Within r²SCAN, Zn8Ag2AuCu3 [Pm, #6] (remark: doubtful: the cell's symmetry or starting geometry may have kept it from a lower structure) is found to have a maximum distance from Zn to its first-shell neighbors of 3.098 Å. Within HSE06, ZnSnP14 [Pnma] (+1.5% uniaxial strain along [010]) is found to have a maximum distance from Zn to its first-shell neighbors of 2.501 Å and a mean strain normal to the load axis of -0.409 %. Within r²SCAN, Sn2Zn2Sr3 [Immm, #71] (under biaxial strain of -3% in the (001) plane) is found to have a maximum distance from Zn to its first-shell neighbors of 2.666 Å and a lattice strain perpendicular to the (001) planes of 2.383 %. ZnMn3Ca4 [Pmm2, #25] (at a pressure of 4.5 GPa) was studied in r²SCAN, where its maximum distance from Zn to its first-shell neighbors equals 2.639 Å and its (V − V0)/V0 equals -12.54 %.